| Formula | Symmetry | System | Functional | Remark | Result |
|---|---|---|---|---|---|
| Ta2Al | - | (101) film, about 10 Å thick | hybrid DFT (HSE06) | - | DOS near E$_{F}$ (about ±0.2 eV) 0.619 states/eV per atom |
| Sc$_{4}$Cu$_{2}$ZnAl (11$\bar{2}$0) surface | R$\bar{3}$m | thickness t = 4.6 Å | DFT (r2SCAN) | - | DOS near E$_{F}$ (about ±0.2 eV) 0.934 states/eV per atom |
| Y$_{5}$Pd$_{4}$In (101) surface | P4/mmm | thickness t = 13.7 Å | DFT (PBEsol) | - | DOS near E$_{F}$ (about ±0.2 eV) 0.619 states/eV per atom |
| RhCo | P4/mmm | (101) surface, 10.5 Å film | hybrid DFT (HSE06) | doubtful: the run may have ended in a false, metastable or unconverged electronic or spin state | DOS near E$_{F}$ (about ±0.2 eV) 0.449 states/eV per atom; degree of spin polarisation around E$_{F}$ -42.95 %; largest on-site spin moment 2.447 μB |